First-principles data

We ran r²SCAN+rVV10 on Ag<sub>2</sub>Pb<sub>3</sub>Br<sub>8</sub> in C2/m and found that its mass per unit volume is 5.75 g/cm3. When SrPtO3 in P63mc is calculated with DFT (r2SCAN), the mass per unit volume is 7.57 g/cm3. We ran DFT (r2SCAN) on K<sub>2</sub>Hg(SO<sub>4</sub>)<sub>2</sub> in R-3m and found that its mass per unit volume is 4.56 g/cm3. We ran DFT (r2SCAN) on Ba3GeO5 in R3m and found that its mass per unit volume is 5.35 g/cm3. In experiments on Ba3GeO5 (tetragonal), the density is 5.79 g/cm³.